Q: What does rev-vdW-DF2 give for CHC adsorbed on Rh(111) precovered with 4.0 CO per nm² (1.01 nm² cell) (remark: this method missed its lab check on clean surfaces)?
A: The formation energy (reference species: CH₄(g), H₂(g)) is 2.52 eV and the change in adsorption energy relative to the clean surface (positive = weaker binding) is 0.07 eV.

Task: estimate the r2SCAN+rVV10 result for Si(nPr)Cl3 adsorbed on β-Si3N4(0001) with 6.0 F and 6.0 NH per nm² (coverage 0.67 per nm², intact) (remark: not checked against measurements).
Answer: E_slab+ads − E_slab − E_ads,free -0.52 eV

Q: What does r2SCAN+rVV10 give for a wurtzite AlN (0001) film sandwiched between short-circuited RuO₂-terminated SrRuO₃(001) electrodes (8 cation planes thick, cubic perovskite SrRuO3 strained to fit the film, single domain, at the interface that the polarization points away from) (remark: not checked against measurements; an electrode reconstructed; an interface reacted)?
A: The areal density of N(film)–Sr(electrode) contacts is 5.3 per nm², the min. contact length (film N to electrode Sr) is 2.79 Å, the mean separation of film N and electrode Sr atoms in contact across the interface is 2.90 Å, the areal density of Al(film)–Ru(electrode) contacts is 9.3 per nm², the min. contact length (film Al to electrode Ru) is 2.86 Å and the mean separation of film Al and electrode Ru atoms in contact across the interface is 3.01 Å.

Q: What does r2SCAN+rVV10 give for yttrium and tantalum co-doped Hf₀.₅Zr₀.₅O₂, monoclinic P21/c polymorph, 6.25% and 6.25% of cation sites respectively (clamped to the polar phase's (001) plane at +2% biaxial strain, in its own lowest orientation, one quasi-random Hf14Zr14Y2Ta2O64 cell)?
A: The effective number of nearest neighbors of Ta is 6.5, the average bond length lav of Ta is 2.041 Å, the effective number of nearest neighbors of O is 3.4 and the average bond length lav of O is 2.132 Å.

Q: What does r2SCAN+rVV10 give for the reaction O-[C3H9Si]* + RuCp2 → O-Ru(C5H5)* + [C3H9Si]C5H5 (RuCp2 = bis(cyclopentadienyl)ruthenium) at a full inhibitor layer of (dimethylamino)trimethylsilane (bound by SiMe3(NMe2) + H* → SiC3H9* + C2H7N; 2.8 per nm²) on amorphous SiO₂ film surface with an areal OH density of 4.1/nm² (1.45 nm² cell) (remark: one patch of a glass that a learned potential made; the slab has a lower form)?
A: The length of the reacting Si–C bond in the transition-state structure is 2.37 Å, the length of the reacting Ru–O bond in the transition-state structure is 2.28 Å, the length of the reacting Si–O bond in the transition-state structure is 1.92 Å, the smallest of 5 reacting Ru–C interatomic distances at the saddle point is 2.29 Å and the largest of 5 reacting Ru–C interatomic distances at the saddle point is 3.56 Å.

Q: What does HSE06 on r2SCAN geometries give for an In atom (bonded to 5 O; 3.63 Å from the defect) at an O vacancy (charge +2; the missing O was bonded to 3 In; nearest metals In at 2.2 Å, In at 2.2 Å, In at 2.7 Å, In at 3.4 Å and In at 3.6 Å) in a-InGaZnO (In:Ga:Zn = 3:1:1) (remark: such values missed their lab check, which had only other elements; a learned potential made the glass; includes a lasting rearrangement of the glass)?
A: The C_Q (e²qQ/h) of ¹¹⁵In is 311 MHz.

Task: estimate the r2SCAN+rVV10 result for the reaction Mo(NtBu)2(NMe2)2 → Mo(NtBu)2(NMe2)* + NMe2* (Mo(NtBu)2(NMe2)2 = bis(tert-butylimido)bis(dimethylamido)molybdenum) at a full inhibitor layer of 3-hexyne (bound by hexyne → C6H9* + ½ H2; 2.8 per nm²) on clean TiN(100) surface (1.78 nm² cell) (remark: an unconfirmed saddle; its electronic state is in doubt; the inhibitors move aside, over an unknown barrier).
Answer: Bader partial charge on the reacting Ti atom in the transition-state structure 1.98 e, Bader partial charge on the reacting Mo atom in the transition-state structure 1.96 e and Bader partial charge on the reacting N atom in the transition-state structure -1.15 e

Task: estimate the ωB97X-D3(BJ) result for the gas-phase reaction HfCpCl3 + SiCl(OSiH3)3 → HfCl4 + Si(OSiH3)3(cyclo[CHCHCHCHCH]) (second reactant: a molecular model of a chloride; surface modeled: silica).
Answer: Δ‡S at 298 K and 1 bar (singlet PES, referenced to separated reactants) -259.8 J/(mol K) and ΔZPE‡ (singlet, relative to separated reactants) 4.1 kJ mol⁻¹

Task: estimate the optB88-vdW//rev-vdW-DF2 result for the fragmentation of a C6 chain adsorbed on Si-terminated Mo₃Si(110) into 2 surface-bound CCC species (chain-C6: a chain of bare carbon atoms) (remark: not checked against measurements).
Answer: reaction energy for separately adsorbed reactants and products 0.59 eV

Task: estimate the optB88-vdW//rev-vdW-DF2 result for CH₂C(C)C(C)CH₂* → 2 CH₂CC* on Ru(10-15) (remark: not checked against measurements).
Answer: reaction energy for separately adsorbed reactants and products -0.54 eV

Q: What does GGA-PBEsol give for halite-type Al₀.₆₇Sc₀.₃₃N with indium replacing 8.33% of the host cations (stress-free, one quasi-random Al28Sc16In4N48 cell) (remark: the same calculation in HSE06 missed its lab check)?
A: The calculated band gap Eg (counting any defect levels) is 1.47 eV.

Task: estimate the r2SCAN + transition-state theory with a kT/h prefactor result for an Ga3≡N• dangling bond near the SiO₂/polar GaN interfaces (0.9 Å into the GaN from interface 2, the N face, (000-1), of GaN against SiO2, total charge +1, reaction: N-H + H on an anion → bare N + H2) (remark: one path at one site in one model; more than one step, with one saddle converged; the reactants have a lower arrangement; a lower spin state wasn't relaxed; not checked against measurements).
Answer: base-10 logarithm of the zero-point-corrected forward rate in s⁻¹ at 125 °C -48.6 and base-10 logarithm of the zero-point-corrected forward rate in s⁻¹ at 400 °C -23.2